formula & system & method & remark & result \\
\hline
MIM structure with a monoclinic HfO2(010) dielectric, TiN(001) electrodes and 3.7 × 10¹⁴ cm⁻² of excess O & Ti atom (bonded to 6 N at 1.87 to 2.42 Å and 1 O at 2.10 Å; bonded to the added N; 0.3 Å outside the electrode's outer plane) at interstitial N (1.7 Å into the monoclinic HfO2(010) from the electrode's outer plane) in a stack & PBEsol ΔSCF on r²SCAN geometries & atoms' shifts narrowly missed their lab check; one small model of the interface; includes a wider rearrangement of the stack & core-level Ti 2p3/2 binding energy (from the Fermi level, calibrated to one measured line) 456.16 eV; core-level Ti 2p binding-energy shift (relative to the mean line inside the electrode without the defect) 0.73 eV; initial-state part of the Ti 2p shift (relative to the mean line inside the electrode without the defect) 0.46 eV; final-state (screening) part of the Ti 2p shift (relative to the mean line inside the electrode without the defect) 0.27 eV \\
bare TiN(100) & surface Ti atom (bonded to 5 N, and to Si of the adsorbate; 0.1 Å below the adsorbate-free surface's top heavy atom) beside intact adsorbed Si2Cl6, coverage 0.86 per nm² & RPBE ΔSCF on r²SCAN+rVV10 geometries & its lab check passed, but had no case like this; partly dissociated, with a bond stretched by over 18%; its calibration, in a metal, may not carry over & core-level Ti 2p3/2 binding energy (from the Fermi level, calibrated to one measured line) 454.64 eV \\
pristine (001) facet of C54-type TiSi2 & surface Ti atom (bonded to H and 8 Si; level with the adsorbate-free surface's top heavy atom) beside intact adsorbed AlEt3, coverage 0.64 per nm² & RPBE ΔSCF on r²SCAN+rVV10 geometries & its lab check passed, but had no case like this; the thin slab distorts; the surface is metastable, as it has a lower form; its calibration, in a metal, may not carry over & core-level Ti 2p3/2 binding energy (from the Fermi level, calibrated to one measured line) 453.85 eV \\